{"formula": "amorphous InGaZnO4 quenched at 270 K/ps", "case": "O atom (neighbours Zn at 1.91 Å (which has 4 O), Zn at 1.92 Å (4 O), Zn at 1.97 Å (4 O), Zn at 2.08 Å (4 O)), defect-free, quenched sample 2, 1 eV broadening, energy scale calibrated to ZnO's measured peak", "xc": "r2SCAN with half a core hole", "remark": "such values missed their lab check; a learned potential made the glass", "O K-edge absorption threshold (taken at a cross-section of 0.25 Mb) [eV]": 532.15, "normalized first moment of the O K-edge XAS spectrum over 528–548 eV [eV]": 538.80, "1st peak energy in O K-XANES (of 3 peaks) [eV]": 535.1, "energy of the 2nd of 3 maxima in the oxygen K-edge X-ray absorption spectrum [eV]": 537.9, "hν at O K-edge XAS peak 3 of 3 [eV]": 545.4}
{"formula": "acid-base equilibrium [OsO4(OH)]⁻ + H2O ⇌ H⁺ + [OsO4(OH)2]²⁻ in water", "xc": "ωB97M-V/SMD//B3LYP-D4 with 12 explicit outer waters", "remark": "this method missed its lab check; the method's mean absolute error on like measurements is 1.6 log units", "−log₁₀ K_a (T = 25 °C)": 15.6, "standard-state reaction Gibbs free energy (25 °C) [kJ mol⁻¹]": 89.2}
{"formula": "beta-Ga2O3", "sg": "C2/m, monoclinic", "case": "lithium-on-gallium substitution (LiGa), on the Ga site with 4 O neighbours at a mean 1.84 Å, net spin 3 μB at charge +1 and 2 μB at charge 0, in a metastable form at charge 0", "xc": "DD-r2SCAN", "remark": "the spin is unsure; the host also self-traps holes; from an extrapolated curve; such barriers missed their lab check, and real ones can be far lower", "classical hole capture barrier at charge 0 from the configuration coordinate diagram [eV]": 0.07}
{"formula": "Al(CH3CH(CH2)CH3)Cl2 adsorbed on Al-terminated Al3Ti(110)", "xc": "RPBE//rev-vdW-DF2", "remark": "the same calculation in rev-vdW-DF2 missed its lab check on binding energies", "adsorption free energy in the harmonic approximation at 200 °C and 10 Pa [eV]": 0.62, "adsorption free energy in the harmonic approximation at 300 °C and 10 Pa [eV]": 0.90, "adsorption free energy in the harmonic approximation at 400 °C and 10 Pa [eV]": 1.18}
{"formula": "cubic W", "sg": "Im-3m, cubic", "case": "under a constant hydrostatic pressure of 4 GPa, in tension along [111], other stresses relaxed, stress and strain counted from the hydrostatic state", "xc": "r2SCAN", "transverse strain ε_[1-10] under an applied tensile strain of 1% [%]": -0.3, "transverse strain ε_[1-10] under an applied tensile strain of 2.5% [%]": -0.7, "transverse strain ε_[1-10] under an applied tensile strain of 5% [%]": -1.5, "transverse strain ε_[1-10] under an applied tensile strain of 7.5% [%]": -2.1, "transverse strain ε_[1-10] under an applied tensile strain of 10% [%]": -2.8, "transverse strain ε_[1-10] under an applied tensile strain of 12.5% [%]": -3.4}
{"formula": "3C-SiC (F-43m) with N on 3.12% of the Si sites (1.5×10²¹ cm⁻³)", "case": "periodic array of neutral dopants, at the undoped r2SCAN lattice, site symmetry 3m, no spin-orbit coupling", "xc": "TASK on r2SCAN geometries", "remark": "not checked against measurements", "spin-down (minority) shift on doping of the lowest branch of the split conduction band edge [eV]": -0.130, "spectral weight of the lowest level of the split conduction band edge (minority spin) [%]": 20, "energy shift on doping of the second-lowest component of the split conduction band minimum in the minority-spin channel [eV]": 0.158, "minority-spin spectral weight of the second-lowest CBM sublevel [%]": 65, "shift on doping of the third-lowest level into which the conduction band edge splits (minority spin) [eV]": 0.377, "spectral weight of the third-lowest level into which the conduction band edge splits (minority spin) [%]": 10}
{"formula": "the gas-phase reaction AlPhCl2 → AlCl2 + Ph", "xc": "CCSD(T)//PBE0-D3(BJ)", "remark": "not checked against measurements", "enthalpy of bond dissociation at 298 K [kJ mol⁻¹]": 394.5}
{"formula": "single Rh adatom on free-standing pristine graphene", "xc": "RPBE on r2SCAN+rVV10 geometries", "remark": "the same calculation in r2SCAN+rVV10 missed its lab check", "depth of the deepest binding site below the free-atom energy (positive if bound) [eV]": 0.90, "transition-state energy relative to the isolated atom, for passage through the sheet [eV]": 7.03}
{"formula": "the gas-phase reaction [ZnMe(OEt)]2 → 2 ZnMe(OEt)", "xc": "ωB97M(2)//PBE0-D3(BJ)", "remark": "not checked against measurements", "ΔH_298K of dissociation [kJ mol⁻¹]": 156.4}
{"formula": "Ni lattice-matched in-plane to an Rh(111) substrate", "xc": "r2SCAN+rVV10", "pseudomorphic strain of the layer relative to its own face-centred cubic (111) plane (positive when stretched) [%]": 9.3}
{"formula": "cubic Cu", "sg": "Fm-3m, cubic", "case": "Cl-P complex formed by replacing two Cu atoms with one Cl and one P, 108-site supercell, 3.09 Å apart, on lattice sites 2.53 Å apart, sharing no host neighbours", "xc": "r2SCAN", "remark": "this method missed its lab check on indium's pairs in Cu and Ag", "E_bind (> 0 attractive, < 0 repulsive) [eV]": 0.219}
{"formula": "elementary step CHCHC* → CHC* + CH* on Si-terminated IrSi(011) (b < a < c setting)", "xc": "RPBE//rev-vdW-DF2", "remark": "the barrier may be far too high, as the path may not begin at the reactant's lowest pose", "forward activation barrier from the adsorbed reactant [eV]": 1.90}
{"formula": "H interstitial in amorphous In-Ga-O (In:Ga = 1:1)", "case": "mean over sites", "xc": "HSE06", "remark": "a learned potential made the glass; not checked against measurements", "lowest single-hop barrier for proton transfer to another O, charge +1 [eV]": 0.73}
{"formula": "a-In–Ga–Zn–O with cation ratio In:Ga:Zn = 3:1:2", "case": "In atom (with a share of the trapped electrons; neighbours O at 2.16, 2.16, 2.21, 2.29 and 2.29 Å; nearest metal In at 2.96 Å; 1.89 Å from the defect) at an O vacancy (charge 0; the missing O was bonded to 2 In and 1 Ga; nearest metals In at 1.7 Å, In at 1.9 Å, Ga at 2.3 Å, In at 3.3 Å and In at 3.7 Å)", "xc": "HSE06 ΔSCF on r2SCAN geometries", "remark": "not checked against measurements; a learned potential made the glass; it may ionize in a larger cell", "ΔE_B(In 3d) with respect to the pristine-film In average [eV]": -0.86}
{"formula": "bixbyite In2O3", "sg": "Ia-3", "case": "Be on In's site, charge -1, on the In site with 6 O at 2.13 to 2.23 Å, atom: O with 1 Be at 1.62 Å and 3 In at 2.22 to 2.31 Å, 1.6 Å from the defect", "xc": "r2SCAN", "ground-state Bader charge of O [e]": -1.44, "change in O Bader charge relative to the perfect crystal [e]": -0.15}
{"formula": "C on B's site beside P on N's site in free-standing monolayer h-BN", "xc": "dielectric-dependent range-separated hybrid r2SCAN", "stable charge state at midgap Fermi level [e]": 0.00, "maximum stable defect charge q_max [e]": 1, "most negative stable charge state [e]": -1}
{"formula": "H2* + Cl* → HCl* + H* over Mo(110) at an Cl precoverage of 8.9 per nm²", "case": "1.12 nm² cell", "xc": "rev-vdW-DF2", "remark": "this method missed its lab check on clean surfaces' barriers; the layer rearranges into a higher form than its reference, and a lower one may exist; the barrier may be too high, as the path starts above the reactants' lowest state", "reverse barrier referenced to the products adsorbed separately [eV]": 0.67}
{"formula": "the gas-phase dissociative electron attachment e⁻ + AlCl2(dmae) → AlCl(dmae)⁻ + Cl", "case": "dmae: 2-dimethylaminoethoxo", "xc": "r2SCAN-D4//ωB97X-D3(BJ)", "remark": "not checked against measurements", "minimum energy thermochemically required for the reaction at 0 K [eV]": 4.46}
{"formula": "elementary step CHC(O)CHCCHC* + * → CCHCCHCO* + CH* on Ru(0001)", "xc": "r2SCAN+rVV10//rev-vdW-DF2", "remark": "the same calculation in rev-vdW-DF2 missed its lab check", "forward activation barrier from the adsorbed reactant [eV]": 0.38}
{"formula": "gas-phase reaction Hf(MeCp)2(CH3)2 + HOSiH2OSiH2OH → Hf(OSiH2OSiH2OH)(MeCp)2(CH3) + CH4", "case": "second reactant: a molecular model of a pair of neighbouring silanols; surface modeled: silica", "xc": "PW6B95-D3(BJ)//ωB97X-D3(BJ)", "remark": "not checked against measurements", "enthalpy change from reactants to products at 298 K [kJ mol⁻¹]": -217.1}
{"formula": "a-In–Ga–Zn–O with cation ratio In:Ga:Zn = 1:1:4", "case": "O atom (bonded to 1 In, 1 Ga and 2 Zn; 3.00 Å from the defect) at an O vacancy holding one H (charge +1; as H on metal; the missing O was bonded to 1 In and 3 Zn; nearest metals Zn at 1.7 Å, Zn at 1.9 Å, In at 2.2 Å, Zn at 2.5 Å and Ga at 3.6 Å)", "xc": "HSE06 on r2SCAN geometries", "remark": "such values missed their lab check; a learned potential made the glass", "¹⁷O quadrupolar coupling constant C_Q [MHz]": 2.90}
{"formula": "nitrided SiO2 on the (0001) and (000-1) faces of 4H-SiC", "case": "C atom (bonded to 1 C at 1.69 Å and 3 Si at 1.91 to 1.96 Å; bonded to the added C; 6.3 Å into the 4H-SiC from the interface at the Si face (0001) of 4H-SiC) at C on Si's site (charge 0; 5.8 Å into the 4H-SiC from the interface at the Si face (0001) of 4H-SiC) in a stack", "xc": "PBEsol ΔSCF on HSE06 geometries", "remark": "atoms' shifts narrowly missed their lab check; one small model of the interface", "E_B(C 1s, with defect) − E_B(C 1s, same atom without defect) [eV]": 0.60, "initial-state part of the defect-induced C 1s BE shift (same atom, with vs. without the defect) [eV]": 0.74, "C 1s ΔBE, final-state part (with defect minus without, same atom) [eV]": -0.14}
{"formula": "Zn/Ta co-substituted rutile TiO2 (1 Zn and 2 Ta per 8 f.u., each replacing one Ti)", "case": "lowest arrangement found, stress-free, space group Imm2", "xc": "r2SCAN+rVV10", "remark": "not checked against measurements", "maximum displacement d_max of O from its ideal site [Å]": 0.13}
{"formula": "the gas-phase dissociation GeMe(NH2)⁺ → GeMe⁺ + NH2", "xc": "ωB97M-V//ωB97X-D3(BJ)", "remark": "not checked against measurements", "reaction energy for dissociation at 0 K [eV]": 2.50}